Computed values

Q: What does PET-OMat-S (machine-learned potential) give for AgYSi2O6 (P4/mmm) (at 4 GPa)?
A: The volume per atom is 9.4 A^3/atom.

Task: estimate the GGA-PBE result for intermetallic LiCoAl2 (Fm-3m, cubic).
Answer: ΔEf -0.38 eV atom⁻¹